Calculated properties

Formula, Symmetry, System, Theory, Computed Eg (direct) [eV], lab value
zincblende zinc(II) selenide, "F-43m, cubic", -, mBJ, 2.867, "band gap 2.69 eV (bulk, UV-Vis absorption)"
Si2GeSn, "P-4m2, tetragonal", "under biaxial strain of -1.5% in the (001) plane, other dimensions fixed", PBE, 0.262, -
rutile GeO2, P42/mnm, -, HSE06, 3.558, band gap 4.6 eV (rutile)
AlInPAs, "P3m1, trigonal", -, PBE+D3(BJ), 1.176, -